DFT results

hcp Al (10-10) surface, 9.8-Å-thick slab by SevenNet-l3i5 (machine-learned potential) → specific surface energy 0.68 J/m² [measured: Al (fcc, Fm-3m): mean surface energy = 1.1 J/m²]
TaV (100) surface (space group No. 11), 8.3-Å-thick slab by SevenNet-0 (machine-learned potential) → specific surface energy 2.99 J/m²
HfSi5N8 (space group No. 82), neutral nitrogen vacancy (next to 2 Si), 28-atom simulation cell, with respect to the elemental phases by r2SCAN meta-GGA → E_f 3.34 eV
Co (space group No. 225), neutral lattice vacancy, cell size N_atoms = 27 by DFT (PBEsol) (remark: doubtful) → net μ_spin per cell 42.75 Bohr magnetons